In3P2 (P3m1) by r2SCAN+rVV10 -> net spin moment 0.00 Bohr magnetons per atom